First-principles data

When LiTiNiGa (space group F-43m) is calculated with r2SCAN+rVV10, the lowest optical vibration at Γ is 213 cm⁻¹ and the highest vibration at Γ, with the longitudinal shift is 485 cm⁻¹.
When ScTaO3F2 (space group Cc) is calculated with DFT-r2SCAN, the net magnetic moment is 0.0 μB/atom.
When Li2CdGeS4 (space group Pmn2_1) (temperature: 300) is calculated with Boltzmann equation in PET-MAD, on a structure that the potential relaxed and DFT didn't, the mean lattice thermal conductivity at 300 K by the Boltzmann equation in a learned potential is 5.05 W/(m K), the lattice thermal conductivity in its best direction at 300 K by the Boltzmann equation in a learned potential is 6.18 W/(m K), the lattice thermal conductivity in its worst direction at 300 K by the Boltzmann equation in a learned potential is 3.63 W/(m K), the ratio of the best direction's lattice thermal conductivity to the worst's at 300 K by the Boltzmann equation in a learned potential is 1.70, the mean lattice thermal conductivity with one isotope of each element at 300 K by the Boltzmann equation in a learned potential is 5.17 W/(m K) and the mean width of the phonons, as a share of their frequency, at 300 K by the Boltzmann equation in a learned potential is 1.3 %.
When Cs2YbF4 (space group I4/mmm) is calculated with DFT-r2SCAN, the density is 5.48 g/cm³, the energy above competing phases is -5 meV/atom, the cohesive energy is 4.38 eV/atom and the states at Fermi level is 0.43 per eV per atom.
We ran HSE06+D3 on Li3(NH2)2Br (space group Immm) and found that its calculated band gap is 4.7 eV.
When Ba2PbThO6 (space group R-3) is calculated with r2SCAN, averaged at 300 K, the mean hole mass is 1.08 mₑ.
We ran DFT-r2SCAN on ZrIn3 (space group I4/mmm) and found that its volume is 22 Å³/atom.
When Cs2TeSe2 (space group Cmc21) is calculated with r2SCAN+rVV10, the density is 4.76 g/cm³, the energy above competing phases is -58 meV/atom and the cohesive energy is 2.93 eV/atom.